Simulation summary

HSE06 gives the F_N-Mn_Ga associate in wurtzite GaN (space group P63mc) (charge +1, spin 5/2, about Cs symmetry, nucleus: Ga with 4 N at 1.92 to 1.96 Å, 3.12 Å from the atom with the most spin, mean of 2 alike) (remark: the isotropic part lacks core polarization) a ⁶⁹Ga isotropic hyperfine coupling of 7.63 MHz and a dipolar hyperfine coupling T(⁶⁹Ga) (A∥ = A_iso + 2T) of 0.66 MHz.
r2SCAN on HSE06 geometries predicts that the Al_Ga-Zn_Ga associate in beta-Ga2O3 (space group C2/m) (charge 0, spin 1/2, on the Ga site with 4 O at a mean 1.84 Å and the Ga site with 6 O at a mean 2.00 Å, about C1 symmetry, nucleus: Ga with 4 O at 1.83 to 1.87 Å, 3.26 Å from the atom with the most spin) (remark: the isotropic part lacks core polarization; in a test radical the isotropic part was over 25% off the all-electron value) has a ⁶⁹Ga isotropic hyperfine coupling of -29.2 MHz and a dipolar hyperfine coupling T(⁶⁹Ga) (A∥ = A_iso + 2T) of 0.73 MHz.
DD-PBE0 on HSE06 geometries gives O on As's site next to Sn on Ga's site in zinc-blende GaAs (space group F-43m) (charge +1, spin 1/2, about C3v symmetry, nucleus: Ga with 1 O at 2.03 Å and 3 As at 2.44 to 2.51 Å, 3.82 Å from the atom with the most spin, mean of 3 alike) (remark: this charge is never the stable one; the isotropic part lacks core polarization) a ⁶⁹Ga isotropic hyperfine coupling of -5.42 MHz and a dipolar hyperfine coupling T(⁶⁹Ga) (A∥ = A_iso + 2T) of 2.21 MHz.